## H-covered Si(001)-2×1, strained by +3.0% in its plane, neutral Ge atom on Si's site, 2.51 nm² cell
r²SCAN+rVV10 results
remark: this method missed its lab check
segregation energy from the ninth to the sixth atomic layer, negative if favourable: 0.00 eV

## clean Si(001)-2×1, calculated in a cell of four dimers, neutral C atom on Si's site, lateral cell size 1.18 nm²
rev-vdW-DF2//r²SCAN+rVV10 results
remark: r2SCAN+rVV10 missed its lab check
segregation energy from the ninth atomic layer to the sixth atomic layer (negative if favourable): -0.05 eV

## clean Si(001)-(2×1), neutral Sn atom on Si's site, lateral cell area of 2.36 nm²
rev-vdW-DF2//r²SCAN+rVV10 results
remark: r2SCAN+rVV10 missed its lab check
segregation energy from the ninth to the sixth atomic layer, negative if favourable: -0.02 eV

## Si(001)-2x1:Cl, neutral Sb atom on Si's site, lateral cell area of 2.36 nm²
RPBE//r²SCAN+rVV10 results
remark: r2SCAN+rVV10 missed its lab check
segregation energy from the ninth to the sixth atomic layer, negative if favourable: 0.00 eV
segregation energy from the ninth atomic layer to the top atomic layer, with that site's Cl gone to the gas as ½ Cl2 (negative if favourable): 0.06 eV

## H/Si(001)-(2×1) with ε∥ = +1.5%, neutral As atom on Si's site, lateral cell area of 2.44 nm²
r²SCAN+rVV10 results
remark: this method missed its lab check
segregation energy from the ninth to the sixth atomic layer, negative if favourable: -0.01 eV
segregation energy from the ninth atomic layer to the top atomic layer, with that site's H gone to the gas as ½ H2 (negative if favourable): -0.81 eV

## 2×1-reconstructed silicon (001) surface passivated with hydrogen, neutral Pb atom on Si's site, lateral cell size 2.36 nm²
rev-vdW-DF2//r²SCAN+rVV10 results
remark: r2SCAN+rVV10 missed its lab check
segregation energy from the ninth atomic layer to the sixth atomic layer (negative if favourable): -0.02 eV

## Ge(001)-2x1:H, neutral Ga atom on Ge's site, lateral cell area of 1.28 nm²
RPBE//r²SCAN+rVV10 results
remark: r2SCAN+rVV10 missed its lab check
segregation energy from the ninth to the sixth atomic layer, negative if favourable: 0.01 eV
segregation energy from the ninth atomic layer to the top atomic layer, with that site's H gone to the gas as ½ H2 (negative if favourable): 0.30 eV

## Ge(001)-2x1:H, neutral P atom on Ge's site, lateral cell area of 1.28 nm²
rev-vdW-DF2//r²SCAN+rVV10 results
remark: r2SCAN+rVV10 missed its lab check
segregation energy from the ninth to the sixth atomic layer, negative if favourable: -0.02 eV
segregation energy from the ninth atomic layer to the top atomic layer, with that site's H gone to the gas as ½ H2 (negative if favourable): -0.66 eV

## H/Si(001)-(2×1) with ε∥ = −3.0%, neutral P atom on Si's site, lateral cell area of 2.22 nm²
RPBE//r²SCAN+rVV10 results
remark: r2SCAN+rVV10 missed its lab check
segregation energy from the ninth to the sixth atomic layer, negative if favourable: 0.01 eV
segregation energy from the ninth atomic layer to the top atomic layer, with that site's H gone to the gas as ½ H2 (negative if favourable): -0.66 eV